Simulation summary

According to PBEsol, Y4InN5 [R-3m] has a directionally averaged hole effective mass (harmonic mean) of 0.444 m0.
At the PBEsol level, Zn4Te3S [P-43m] (-1.6% biaxial strain in the (001) plane) shows a directionally averaged hole effective mass (harmonic mean) of 0.202 m0, a strain energy of 3.376 meV atom⁻¹ and a ⟨σ∥⟩ (tension positive) of -1.205 GPa.